Computed values

Calculations on a substitutional W impurity at the Hf site in o-HfO2 (Pca2_1) with r²SCAN with HSE06 band edges (remark: spin-orbit coupling matters here, and is left out; less sure for a partly filled d or f shell; the host's gap may be too narrow) yield a transition level ε(2+/+) measured from the VBM of 2.96 eV, a transition level ε(2+/+) measured down from the CBM of 3.12 eV, a transition level ε(+/0) measured from the VBM of 3.30 eV, a transition level ε(+/0) measured down from the CBM of 2.78 eV, a transition level ε(0/−) measured from the VBM of 4.66 eV and a transition level ε(0/−) measured down from the CBM of 1.42 eV.